At the transition-state theory on r²SCAN+rVV10 level, the reaction Ru(tmm)(CO)3 → RuC7H6O3* (in which the surface's O-H bond parts; Ru(tmm)(CO)3 = tricarbonyl(trimethylenemethane)ruthenium) at a full inhibitor layer of (dimethylamino)trimethylsilane (bound by SiMe3(NMe2) + H* → SiC3H9* + C2H7N; 3.1 per nm²), less one molecule per cell, on (-111) facet of monoclinic HfO2 bearing 2.3 terminal and 2.3 bridging hydroxyl (OH) groups per square nanometer (1.31 nm² cell, gas at 10 Pa) (remark: not checked against measurements; the reference layer relaxed to a lower form; with estimated vibrations) shows an Arrhenius activation energy referenced to the adsorbed state at 250 °C of 0.92 eV, a log10 of the forward prefactor in s⁻¹ at 250 °C, with the adsorbed state as the initial state of 13.1, a common logarithm of the forward reaction rate coefficient (per second, from the adsorbed state) at 250 °C of 4.2, a log10 of the reverse rate constant in s⁻¹ at 250 °C of 4.9 and a log10(r_fwd / s⁻¹) per site at 250 °C, reverse reaction neglected of -4.9.
At the transition-state theory on r²SCAN+rVV10 level, the reaction Co(C5H5)* + H2 → CoH* + CpH on methylated amorphous SiO2 (a model of SiOCH), with 2.8 Si-CH3 and 1.4 OH per nm², carrying the product of O-H* + CoCp2 → O-Co(C5H5)* + CpH (1.45 nm² cell, gas at 10 Pa) (remark: not checked against measurements; a spin crossing wasn't calculated; one patch of a glass that a learned potential made; the precursor's own reaction is doubtful; the slab may have a lower form) shows an Arrhenius activation energy referenced to the adsorbed state at 250 °C of 0.69 eV, a log10 of the forward prefactor in s⁻¹ at 250 °C, with the adsorbed state as the initial state of 12.1, a common logarithm of the forward reaction rate coefficient (per second, from the adsorbed state) at 250 °C of 5.4, a log10 of the reverse rate constant in s⁻¹ at 250 °C of 11.7 and a log10(r_fwd / s⁻¹) per site at 250 °C, reverse reaction neglected of -3.1.
According to transition-state theory on optB88-vdW//r²SCAN+rVV10, the reaction [C4H6O2]H* + RuO4 → [C4H6O2]ORuO2(OH)* at a full inhibitor layer of butanoic acid (bound by nPrCOOH → C4H7O2* + ½ H2; 5.6 per nm²) on clean TiN(100) (1.78 nm² cell, gas at 10 Pa) (remark: not checked against measurements; an unconfirmed saddle; each molecule is taken to wait as the bound ion; the adsorbed precursor is ionized, so this holds only at about one per cell; with estimated vibrations) has an Arrhenius activation energy referenced to the adsorbed state at 250 °C of 1.44 eV, a common logarithm of the forward reaction rate coefficient (per second, from the adsorbed state) at 250 °C of -3.1 and a log10(r_fwd / s⁻¹) per site at 250 °C, reverse reaction neglected of -3.8.